Cu<sub>2</sub>SrSiAs (#107) by HSE06 → DOS within ~0.2 eV of E<sub>F</sub> 0.188 states/eV per atom
Al<sub>3</sub>GaSb<sub>2</sub>Bi<sub>2</sub> (#42), -2% axial strain in the [010] direction by HSE06 (remark: without LO-TO splitting) → highest optical phonon frequency at Γ 328 cm⁻¹